{"compound": "Ba2SnO4 (barium orthostannate)", "space_group": "Pbam", "method": "GGA-PBEsol", "lowest optical phonon at the zone centre (negative if imaginary) [cm⁻¹]": 65.06, "mean electronic relative permittivity": 4.447, "mean lattice thermal conductivity at 300 K [W/(m K)]": 5.010, "mean lattice thermal conductivity at 300 K with a single isotope of each element [W/(m K)]": 5.029, "long-wavelength refractive index (mean over directions)": 2.109}
{"compound": "LiYS2", "space_group": "P2/m", "method": "r²SCAN", "volume [Å³ per atom]": 22.2}
{"compound": "Mg2Zn2S3Te", "space_group": "Cmmm", "method": "PBEsol+D3(BJ)", "volume [Å³ per atom]": 17.8}
{"compound": "AuSr2Si", "space_group": "Amm2", "method": "LAK", "remark": "doubtful: it includes the strain energy of another functional's geometry", "formation energy [eV per atom]": -0.55}
{"compound": "BaGeAs2O8", "space_group": "C2/m", "system": "-0.5% biaxial strain parallel to (001)", "method": "HSE", "volume [Å³ per atom]": 14.1}
{"compound": "AuAsS", "space_group": "Pnma", "system": "fixed CuAsS cell", "method": "HSE", "computed band gap [eV]": 0.00}
{"compound": "Cu4PtTi", "space_group": "F-43m", "system": "sheared by +4.5% between the [110] and [001] axes", "method": "HSE", "density of states within about 0.2 eV of the Fermi level [states/eV per atom]": 0.189, "energy relative to the unstrained cell [meV/atom]": 3.926, "shear stress [GPa]": 2.530}
{"compound": "YAgSSe", "space_group": "R3m", "method": "HSE06+BSE", "refractive index at 589 nm with excitons": 3.030}